{"compound": "Ge2Bi2S5", "space_group": "P-3m1", "method": "r2SCAN", "remark": "doubtful: it includes the strain energy of another functional's geometry", "enthalpy of formation [eV/atom]": -0.29}
{"compound": "CoSi2", "space_group": "I4/mcm", "measured": "CoSi2 (Fm-3m): formation enthalpy = -24.6 kcal/mol (298 K)", "method": "RPA@PBEsol", "remark": "doubtful: it includes the strain energy of another functional's geometry", "enthalpy of formation [eV/atom]": -0.22}
{"compound": "Ca6SeTe3S2", "space_group": "C2", "method": "PET-MAD-S 1.6 (machine-learned potential)", "enthalpy of formation [eV/atom]": -2.14}
{"compound": "YPdZnGe2", "space_group": "I-4m2", "method": "LDA", "enthalpy of formation [eV/atom]": -0.72}
{"compound": "NiCu4", "space_group": "I4/m", "method": "r2SCAN", "enthalpy of formation [eV/atom]": 0.02}
{"compound": "MgY4Se7", "space_group": "Cm", "method": "r2SCAN", "enthalpy of formation [eV/atom]": -2.06}
{"compound": "TiMoCu", "space_group": "P4/nmm", "method": "HSE06", "remark": "doubtful: it includes the strain energy of another functional's geometry", "enthalpy of formation [eV/atom]": -0.15}
{"compound": "ScZrSi4", "space_group": "F-43m", "method": "r²SCAN-L", "enthalpy of formation [eV/atom]": -0.13}
{"compound": "Al3As2Sb", "space_group": "P3m1", "method": "PBEsol", "enthalpy of formation [eV/atom]": -0.29}
{"compound": "V3NbC2N2", "space_group": "Pmm2", "method": "r²SCAN-L", "remark": "doubtful: it includes the strain energy of another functional's geometry", "enthalpy of formation [eV/atom]": -0.71}
{"compound": "Sc6In2CN", "space_group": "Fm-3m", "method": "PBEsol", "enthalpy of formation [eV/atom]": -1.00}
{"compound": "VRuCo2", "space_group": "P4/mmm", "method": "r2SCAN", "enthalpy of formation [eV/atom]": -0.04}
{"compound": "BeMn2O8", "space_group": "P-3m1", "method": "r²SCAN+D3(BJ)", "enthalpy of formation [eV/atom]": -1.32}
{"compound": "CuIn2PSe2", "space_group": "I-4m2", "method": "WC", "enthalpy of formation [eV/atom]": -0.31}
{"compound": "BiSbSTe2", "space_group": "Cm", "method": "SevenNet-0+D3(BJ) (machine-learned potential)", "enthalpy of formation [eV/atom]": -0.26}
{"compound": "VRuPdAu", "space_group": "Pmmm", "method": "LDA", "remark": "doubtful: it includes the strain energy of another functional's geometry", "enthalpy of formation [eV/atom]": 0.00}
{"compound": "Zn6Ta3VO16", "space_group": "Cm", "method": "r²SCAN+D3(BJ)-ATM", "enthalpy of formation [eV/atom]": -2.29}
{"compound": "CaAlSi", "space_group": "P4/nmm", "method": "PET-OMat-S (machine-learned potential)", "enthalpy of formation [eV/atom]": -0.32}
{"compound": "Ba2CaTe3", "space_group": "P-3m1", "method": "LDA", "enthalpy of formation [eV/atom]": -1.74}
{"compound": "TiPTe", "space_group": "Immm", "method": "MS0", "enthalpy of formation [eV/atom]": -0.78}
{"compound": "Al5N4P", "space_group": "Imm2", "method": "PET-OMat-S (machine-learned potential)", "enthalpy of formation [eV/atom]": -1.13}
{"compound": "Ga2TeSe", "space_group": "P-6m2", "method": "optPBE-vdW", "enthalpy of formation [eV/atom]": -0.45}
{"compound": "WMnMoAl", "space_group": "F-43m", "method": "HSE06", "enthalpy of formation [eV/atom]": 0.03}
{"compound": "PdNi2Tl", "space_group": "P4/mmm", "method": "PBEsol", "enthalpy of formation [eV/atom]": 0.08}